Simulation summary

formula & space group & functional & result \\
\hline
RbAuThTe3 & Cmcm & r2SCAN+rVV10 shifted to the HSE06 gap & theoretical onset above band gap 0.47 eV; onset of direct absorption at 10 per μm 2.66 eV; direct absorption at 589 nm 2.2 per μm; efficiency of an ideal solar cell 0.5 μm thick by direct absorption 19.8 % \\
Ti$_{4}$CoPd$_{3}$ & No. 123 & r2SCAN & interband ε2 (0.5 eV) 99; interband ε2 (0.75 eV) 71; interband ε2 (1 eV) 40; interband ε2 (1.25 eV) 27; interband ε2 (1.5 eV) 20; interband ε2 (2 eV) 14 \\